Calculated properties

* [Cd(C₂H₆O₇P₂)(H₂O)₄] in water, octahedral, singlet, ligand bound by 2 phosphoryl O, protonated at alcohol O and phosphoryl O ×2; ligand, in any protonation state: 1-hydroxyethane-1,1-diphosphonate: ωB97M-V/SMD//B3LYP-D4 with no outer waters Wiberg bond order from Cd to the ligand's phosphoryl O 0.11, WBI_min(Cd–OH2) 0.10, maximum cadmium–water bond order (Wiberg) 0.11